Simulation summary

| Crystal | Case | Functional | Remark | Electronic reaction energy ΔE_r [eV] | Thermodynamic driving force as ΔG of reaction at 200 °C, each gas at 1 bar [eV] | Thermodynamic driving force as ΔG of reaction at 300 °C, each gas at 1 bar [eV] | Thermodynamic driving force as ΔG of reaction at 400 °C, each gas at 1 bar [eV] |
|---|---|---|---|---|---|---|---|
| reaction Ir(acac)3(g) + 5/4 CH3OH(g) → Ir(s) + 4 CH3CHO(g) + 5/2 C2H4(g) + 13/4 CO(g) | acac: acetylacetonate | r2SCAN+rVV10//rev-vdW-DF2 | this method missed its lab check, putting depositions too far uphill | 7.08 | 0.25 | -1.01 | -2.27 |
| reaction Zr(CH3)2Cp2(g) + 3 SiH2I2(g) → ZrSi2(s) + CpH(g) + SiI4(g) + 7/2 C2H4(g) + 2 HI(g) | - | optB88-vdW//rev-vdW-DF2 | this method missed its lab check, putting depositions too far uphill | 2.60 | 0.44 | -0.02 | -0.47 |
| the reaction MoI4(g) + 2 SiH4(g) → MoSi2(s) + 4 H2(g) + 2 I2(g) | - | rev-vdW-DF2 | this method missed its lab check, putting depositions too far uphill | -0.84 | -2.32 | -2.59 | -2.88 |
| reaction Ru(hfac)2(CO)2(g) + 5/3 O3(g) → Ru(s) + 2 CF3CHO(g) + 3 CF2O(g) + CO2(g) + 4 CO(g) | hfac: hexafluoroacetylacetonate | optB88-vdW//rev-vdW-DF2 | this method missed its lab check, putting depositions too far uphill | -6.59 | -13.07 | -14.32 | -15.56 |